Simulation summary

According to r2SCAN, Sr₂Cs₂PAs (space group P4mm, tetragonal) has a formation energy from the elements of -1.0 eV atom⁻¹.
According to PBEsol, Cu₈Co (space group I4/mmm, tetragonal) has a formation energy from the elements of 0.1 eV atom⁻¹.
At the PBEsol level, Zr₄GeSi (space group P4/mcc, tetragonal) shows a formation energy from the elements of -0.8 eV atom⁻¹.
At the LDA level, MgHfBi (space group P4/nmm) (remark: doubtful: it includes the strain energy of another functional's geometry) shows a formation energy from the elements of -0.3 eV atom⁻¹.